With rev-vdW-DF2, we obtain for PtTiSnSe6 (P312) (remark: doubtful: the cell and its end members may not have kept one structure) an enthalpy of mixing ΔH_mix from the P-31m end members SnPt2Se6 and SnTi2Se6 of 49.14 meV per atom.